Computed values

crystal & space group & system & method & result \\
\hline
BaSrF2 & R-3m, #166 & - & r²SCAN & ΔE_f -3.12 eV atom⁻¹ \\
GeSbTe3 & R3m, #160 & (0001) plane strained biaxially by +1.5% & r2SCAN+rVV10 & calculated VBM–CBM gap 0.00 eV \\